DFT results

## beryllium-doped CuGaSe2 with a dopant concentration of 10^16 cm⁻³, grown at 880 °C with anion and copper shares of 0.62 and 1 respectively
Our DFT code (r²SCAN) results
acceptor level E_A: 0.0408 eV
chemical potential excess over saturation: -1.23 eV

## GaN, doped with 10^16.4 cm⁻³ Mg, grown at 1400 °C with anion share 1
VASP (PBEsol) results
acceptor level E_A: 0.218 eV

## GaSb, doped with 10^20.1 cm⁻³ Be, grown at 700 °C with anion share 0.83
HSE (33% exact exchange) with PBEsol spin-orbit shift results
acceptor level E_A: 0.0107 eV

## Cu2O, doped with 10^15 cm⁻³ Na, grown at 500 °C with anion share 0.6 and 10^−2 bar of hydrogen, annealed at 500 °C
VASP (PBEsol) results
remark: hydrogen from H2 or its compound with the anion, whichever gives it the lower chemical potential
acceptor level E_A: 0.145 eV
log₁₀ of the concentration of compensating charges in cm⁻³: 12.75